Simulation summary

Compound & Space group & Method & Result \\
\hline
NbV2Mo3 & P4/mmm & r2SCAN meta-GGA & average net Bader charge per Nb atom 0.52 e; average net Bader charge per V atom 0.65 e; average net Bader charge per Mo atom -0.61 e \\
YSc3Se2 & C2/m & r2SCAN meta-GGA & average net Bader charge per Y atom 1.61 e; average net Bader charge per Sc atom 0.51 e; average net Bader charge per Se atom -1.57 e \\
BaSrHf2O6 & I-42m & r2SCAN meta-GGA & average net Bader charge per Ba atom 1.56 e; average net Bader charge per Sr atom 1.63 e; average net Bader charge per Hf atom 2.68 e; average net Bader charge per O atom -1.43 e \\
BaZnGa & Imm2 & r2SCAN meta-GGA & average net Bader charge per Ba atom 1.14 e; average net Bader charge per Zn atom -0.44 e; average net Bader charge per Ga atom -0.70 e \\